## Ag₂CdGeTe₄ (I-4, no. 82)
r²SCAN results
density ρ: 5.85 g cm⁻³
ΔE vs. competing phases: -5 meV/atom
atomization energy per atom: 2.69 eV per atom

## (130)-oriented HfZr₂N₄ surface (Cmcm, no. 63)
r2SCAN+rVV10 results
surface energy per unit area: 1.90 J m⁻²

## (01-15)-oriented Ca₃PbSe₄ surface (R-3m, no. 166)
r²SCAN results
surface energy per unit area: 0.46 J m⁻²

## (01-15)-oriented GaSn₂Bi surface (R3m, no. 160)
r²SCAN results
surface energy per unit area: 0.58 J m⁻²